Simulation summary

PBEsol ΔSCF on r2SCAN+rVV10 geometries run on pristine (0001) facet of α-phase Al₂O₃, surface Al atom (bonded to 3 O, and to F of the adsorbate; 0.3 Å above the adsorbate-free surface's top heavy atom; one of 2 alike) beside the adsorbed product of the step MoF6 → MoF5* + F*, adsorbate coverage of 0.73 per nm² (remark: its lab check passed, but had no case like this; the product may have lower forms) finished: XPS chemical shift of Al 2p3/2 from the substrate component = 0.49 eV